DFT results

Crystal & Space group & Case & Functional & Remark & Result \\
\hline
amorphous In-Ga-Zn-O (In:Ga:Zn = 1:4:1) & - & 13 O atoms (those within 4 Å of the defect) at an O vacancy holding one H (charge +1; as H on metal; the missing O was bonded to 1 In, 2 Ga and 1 Zn; nearest metals Ga at 1.8 Å, In at 2.3 Å, Ga at 2.8 Å, Zn at 2.9 Å and Zn at 3.2 Å) & DFT-r2SCAN & not checked against measurements; a learned potential made the glass; without the cell's charged background, about 0.2 eV higher per unit of positive charge & initial-state contribution to the mean oxygen 1s binding-energy shift from the same atoms in the absence of the defect 0.30 eV \\
HfO2 & Pca21 & Mg on Hf's site next to interstitial H, charge 0, spin 1/2, about C1 symmetry, nucleus: Hf with 7 O at 2.02 to 2.24 Å, 2.24 Å from the atom with the most spin & DFT-HSE06 & this charge is never the stable one; the electron may be partly the host's own & ∫(ρ↑ − ρ↓) dV over the atom's Voronoi cell -0.010 electrons; site-projected net spin of p character (PAW sphere) -0.001 electrons; d-projected spin magnetization within the atom's PAW sphere -0.010 electrons \\
amorphous Al3O3N network & - & reaction Al-N + H2 → Al-H + H-N of one molecule with one Al-N bond, one representative site: d(Al–N) = 1.85 Å, attacked Al neighbors 2 O + 2 N, leaving N neighbors 4 Al, ∠Al–N–Al = 85°, 107°, 125° from this bond & PBE0-D3(BJ) on r²SCAN+rVV10 geometries & a learned potential made the glass & computed Γ-point band gap of the cell before the molecule is introduced 5.35 eV; computed reactant-state energy gap of the cell at the Gamma point (molecule alongside) 5.53 eV \\
amorphous In-Ga-Zn-O (In:Ga:Zn = 2:1:2) & - & O atom (bonded to 1 In and 2 Ga; 2.92 Å from the defect) at an O vacancy (charge +2; the missing O was bonded to 2 In and 1 Zn; nearest metals In at 2.2 Å, In at 2.3 Å, Zn at 2.5 Å, Zn at 2.9 Å and Ga at 3.5 Å) & DFT-r2SCAN & not checked against measurements; a learned potential made the glass; without the cell's charged background, about 0.2 eV higher per unit of positive charge; with the core hole its sign may differ & O 1s binding energy shift in the initial-state approximation, relative to the O mean in the pristine film 0.69 eV; initial-state O 1s core-level binding energy shift relative to the same atom in the defect-free structure 0.40 eV \\
N_i point defect near the interface of a-Al2O3 on a-InGaZn4O7 & - & 1.7 Å into amorphous InGaZn4O7 from interface 1, bonded to 1 Al + 2 O at charge +3 and to 1 O + 3 Zn at charge -1 & HISS & one site in one model; its depth differs with its charge; the same calculation in HSE06 missed its lab check & Hubbard U of the defect level, U_eff, with q = 0 as the middle charge state 0.77 eV \\
AlAs & F-43m & As knock-on, primary knock-on atom with 4 bonds to Al, given 32.6 eV of kinetic energy roughly 3° from [110], 33° from head-on with a bonded neighbor, aimed 0.2 Å wide of the As atom 4.0 Å ahead, one 144-atom simulation at 0 K & DFT-r2SCAN & not checked against measurements & E_stored (relaxed defect configuration) 5.79 eV \\
3C-SiC & - & pair made of a C antisite on the Si site and C-site N, 3C polytype, charge 0, spin 1/2, about C3v symmetry, nucleus: C with 4 Si at 1.88 to 1.89 Å, 5.12 Å from the atom with the most spin & r²SCAN on HSE06 geometries & - & ∫(ρ↑ − ρ↓) dV over the atom's Voronoi cell 0.003 electrons \\
layered hexagonal AlN co-doped with 16.7 cat% Mg and 16.7 cat% Ti, held flat & - & on a wurtzite-phase (0001) template at +2% epitaxial strain, single quasirandom Al32Mg8Ti8N48 supercell & r²SCAN+rVV10 & - & effective coordination number (ECN) of Al 4.0; mean bond length at Al sites 1.893 angstrom; effective coordination number (ECN) of Mg 4.5; mean bond length at Mg sites 2.025 angstrom; effective coordination number (ECN) of Ti 4.3; mean bond length at Ti sites 1.936 angstrom \\
amorphous GeSe & - & reaction Ge-Se + NH3 → Ge-NH2 + H-Se of one molecule with one Ge-Se bond, at one 2.43 Å bond picked for a low transition state, with the attacked Ge bonded to 2 Se and 2 Ge, and the leaving Se to 2 Ge at an angle of 94° to the bond & rev-vdW-DF2 on r²SCAN+rVV10 geometries & not checked against measurements; a learned potential made the glass & E(pre-reaction complex) − E(empty glass) − E(free molecule) -0.41 eV \\
Sn adatom defect in free-standing monolayer phosphorene & - & - & r²SCAN+rVV10 & not checked against measurements & formation energy in the 0 charge state from α-Sn 1.57 eV \\
RuO2/o-Hf0.5Zr0.5O2/RuO2 stack in short circuit ((001)-oriented Pca2_1 film, O-terminated (100) electrodes) & - & 8 cation planes thick, ordered alloy, rutile RuO2 strained to fit the film, abrupt single-domain model, polarization counted from cubic fluorite, with 1/2 O removed and 1/2 F added for each outermost cation at its top interface, polarized toward the top interface & PBEsol with a finer k-mesh on r²SCAN+rVV10 geometries & not checked against measurements; an electrode reconstructed; an energy is sensitive to spin; the reference film became distorted at an interface; includes any change in the interface's reconstruction & energy change from the stoichiometric interface (relative to O2 and F2 at 0 K, uncorrected) -1.08 eV per O replaced \\
short-circuited SrRuO3/PbTiO3/SrRuO3 (001) capacitor with a tetragonal P4mm film and SrO-terminated electrodes & - & 17 cation layers, TiO2-terminated, cubic perovskite SrRuO3 electrodes clamped to the film's in-plane lattice, abrupt interfaces, single-domain state, Nb-terminated top interface (all outermost film cations replaced), downward polarization away from the top interface & PBEsol with a finer k-mesh on r²SCAN+rVV10 geometries & the same calculation in HSE06 missed its lab check; sensitive to the k-mesh; carriers spilled into the film in r2SCAN+rVV10, so barriers and fields reflect a pinned band edge, not the interface; electrons in the film probably pin an interface's barrier & n-type SBH (polarization away from the interface) 0.33 eV; EC − EF at the interface that the polarisation points towards -0.30 eV; φBp at the interface where P points from the electrode into the film 1.32 eV; p-type Schottky barrier with polarisation pointing towards the interface 1.95 eV \\
m-ZrO2 & - & pair made of Zr-site La and O-site N, charge +1, spin 1/2, on the O site with 3 Zr at a mean 2.09 Å, about C1 symmetry, nucleus: Zr with 7 O at 2.04 to 2.31 Å, 3.15 Å from the atom with the most spin & r²SCAN on HSE06 geometries & the isotropic part is numerically unsure by about 3 MHz; the isotropic part lacks core polarization; in a test radical the isotropic part was over 25% off the all-electron value & isotropic ⁹¹Zr HFCC -15.4 MHz \\
HfSiO4 & I41/amd & Sb on Hf's site, net spin 1 μB at charge -4 and 0 μB at charge -5 & DFT-r2SCAN & one charge is never the lowest (negative U); it has rearranged away from the named sites; an unsure charge correction; such values missed their lab check & FWHM at 0 K of the luminescence from hole capture by a centre of charge -5 0.56 eV \\
α-cristobalite SiO2 (101) with silanol number αOH = 4.9 nm⁻² (single silanols) & - & N atom (bonded to 2 C and Al; accepting an H bond from O; one of 3 alike) of intact adsorbed Al(NEt2)3, coverage 0.61 × 10¹⁴ cm⁻² & r²SCAN ΔSCF on r²SCAN+rVV10 geometries & its lab check passed, but had no case like this; at best metastable, as a reacted form is lower & N 1s BE (vs. E_vac of the adsorbate-free surface, one-point calibration to experiment) 403.04 eV \\
Ir & Fm-3m & (5 5 -1) face, vicinal to (110), no surface reconstruction & LDA on rescaled PBEsol geometries & not checked against measurements & surface formation energy 3.40 J m⁻² \\
amorphous ternary oxide containing indium and zinc in a mole ratio of 5 to 1 & - & In atom (neighbours O at 2.09, 2.14, 2.19 and 2.30 Å; H at 1.75 Å; nearest metal Zn at 3.22 Å; 1.75 Å from the defect) at an O vacancy holding two H (charge 0; as two H on metals; the missing O was bonded to 3 In; nearest metals In at 2.0 Å, In at 2.3 Å, In at 2.5 Å, Zn at 2.9 Å and In at 3.4 Å) & DFT-r2SCAN & such values missed their lab check, which had only other elements; a learned potential made the glass & ¹¹⁵In quadrupole coupling C_Q (eQV_zz/h) -304 MHz; ηQ 0.40 \\
vanadium adatom on tungsten (100) & - & - & r²SCAN+rVV10 & this method missed its lab check on barriers; the program warned about an electronic state; the slab's magnetism may be an artefact & adatom migration barrier for hopping in the most favourable direction 1.186 eV; hopping diffusion barrier along the second easiest direction 1.640 eV; activation energy for adatom exchange with a surface atom 2.159 eV \\
Ti-substituted Pca2₁ ZrO2, 12.5% of cation sites & - & εxx = εyy = -2% referred to the polar phase's (001) plane, this phase's own lowest-energy orientation, one SQS realization, Zr28Ti4O64 & DFT-PBEsol & not checked against measurements & smallest pseudocubic lattice constant 4.907 angstrom; bpc (apc ≤ bpc ≤ cpc) 5.136 angstrom; length of the longest pseudocubic cell edge 5.260 angstrom \\
the gas-phase insertion SiHCl3 + GeH2 → GeH3SiCl3 & - & - & transition-state theory with Eckart tunneling on r²SCAN-D4//ωB97X-D3(BJ) & the same calculation in ωB97M-V missed its lab check on rates; a lower saddle may exist; overstated, as the saddle lies below the reactants; may be far slower at low pressure & log10 of the high-pressure-limit rate constant (cm³ molecule⁻¹ s⁻¹) at 100 °C -9.7; log10 of the high-pressure-limit rate constant (cm³ molecule⁻¹ s⁻¹) at 200 °C -10.2; log10 of the high-pressure-limit rate constant (cm³ molecule⁻¹ s⁻¹) at 300 °C -10.7; log10 of the high-pressure-limit rate constant (cm³ molecule⁻¹ s⁻¹) at 400 °C -11.1 \\
extra oxygen atom in an interstitial position near the Al2O3/SiC(0001) boundary (4H polytype) & - & 0.4 Å into the amorphous Al2O3 from interface 2, the C face, (000-1), of 4H-SiC against Al2O3, bonded to 1 C + 2 Si at charge +2, bonded to 1 Al + 1 C at charge -2 & DFT-HSE06 & one site in one model; its depth differs with its charge; this method missed its lab check & Et − Ev (+2/0), 4H-SiC 0.21 eV; +2/0 transition level below the CBM of 4H-SiC 2.93 eV; (+2/0) charge transition level above the VBM of amorphous Al2O3 2.61 eV; trap depth below the conduction band of amorphous Al2O3, +2/0 transition 2.82 eV \\
amorphous In-Ga-Zn-O (In:Ga:Zn = 2:1:1) & - & O atom (bonded to 3 In and 1 Ga; 3.36 Å from the defect) at interstitial H (charge -1; as a hydroxyl; nearest metals In at 2.4 Å, Ga at 2.5 Å, In at 2.8 Å, In at 2.8 Å and In at 3.2 Å) & HSE06 on r²SCAN geometries & such values missed their lab check; a learned potential made the glass; it may ionize in a larger cell; metals trap two of the electrons, and in HSE06 such forms are almost never as stable as charge +1; includes a lasting rearrangement of the glass & NQCC C_Q for ¹⁷O 2.25 MHz \\
bare wurtzite ZnO(10-10) & - & ligand transfer O* + POCl3 → O-POCl2* + Cl*, which hands Cl to a top Zn atom (originally bonded to 3 O), 1.34 nm² cell & r²SCAN+rVV10 & - & zero-point vibrational energy correction to the barrier from the adsorbed state -0.01 eV; ZPE correction to the transition-state energy (vs. separated reactants) 0.01 eV; zero-point energy change upon adsorption prior to reaction 0.02 eV; ΔZPE of reaction (separated reactants → product) 0.04 eV \\
ordered In0.5Al0.5P & P-4m2 & Al-site Pb & DD-RSH-CAM & spin-orbit coupling matters here, and is left out; this method missed its lab check & E(+1/0) - E_VBM 1.56 eV; E_CBM - E(+1/0) 0.81 eV; E(0/−1) - E_VBM 1.90 eV; E_CBM - E(0/−1) 0.47 eV \\